1. tetragonal AgCuCdGeS4 (I-4, #82): DFT-PBEsol mean electron mass 0.07 m_e
2. monoclinic Ag3HfF7 (Cm, #8): r²SCAN+D3(BJ)+SOC mean electron mass 0.65 m_e
3. InGa4P5 (I-4m2): DFT-r2SCAN mean electron mass 0.27 m_e
4. tetragonal ordered K1.5Na0.5Te (P-4m2, #115): optB88-vdW mean electron mass 0.26 m_e
5. tetragonal KAuH3 (I4/mmm, #139): DFT-r2SCAN (remark: doubtful) mean electron mass 0.26 m_e
6. orthorhombic Ca2InPN4 (Pmn2_1, #31): r²SCAN+D4 mean electron mass 0.28 m_e
7. KLiPdCl6 (P312): DFT-r2SCAN (remark: doubtful) mean electron mass 5.87 m_e
8. MgHg2Zn2S5 (I-4m2): DFT-PBEsol mean electron mass 0.12 m_e
9. monoclinic NaSbO2 (C2/c, #15): DFT-PBEsol mean electron mass 0.40 m_e
10. tetragonal BaNb2O6 (P4/mmm, #123): rev-vdW-DF2 (remark: doubtful) mean electron mass 0.41 m_e
11. Ba2OsBiO6 (R-3): DFT-r2SCAN (remark: not the ground state) mean electron mass 0.60 m_e
12. rhombohedral LuAuO2 (R-3m, #166): N12 mean electron mass 0.64 m_e
13. trigonal MgCa2F6 (P-31m, #162): DFT-PBEsol mean electron mass 0.56 m_e
14. cubic Sr2TlTaO6 (Fm-3m, #225): AM05 mean electron mass 0.36 m_e
15. monoclinic SnPt3O8 (C2/m, #12): MVS mean electron mass 1.02 m_e
16. triclinic Al3Ga5C2O8 (P1, #1): vdW-DF2 mean electron mass 0.31 m_e
17. triclinic W4Se3S3Te2 (P1, #1): HSE06+D3(BJ) mean electron mass 0.41 m_e
18. tetragonal Ba4Ca2HfO8 (I4/mmm, #139): DFT-r2SCAN mean electron mass 0.55 m_e
19. trigonal Na2ThP2 (P-3m1, #164): DFT-PBEsol mean electron mass 0.55 m_e
20. BaMnWO6 (P312): DFT-PBEsol (remark: doubtful) mean electron mass 3.38 m_e
21. monoclinic Ca2Zn3Se3TeS (Cm, #8): DFT-PBEsol mean electron mass 0.17 m_e
22. tetragonal Ba2AuAlO4 (P4/mmm, #123): DFT-PBEsol (remark: doubtful) mean electron mass 1.01 m_e
23. GeBi2S4 (R-3m): DFT (LDA) mean electron mass 0.18 m_e
24. hexagonal CsAlSi (P6_3/mmc, #194): rMGGAC mean electron mass 0.25 m_e